DFT results

According to vdW-DF-cx, La2YAlN (space group P4/mmm) (remark: doubtful: the cell and its end members may not have kept one structure) has an energy of mixing from La3AlN and Y3AlN in the Pm-3m structure of 34.62 meV/atom.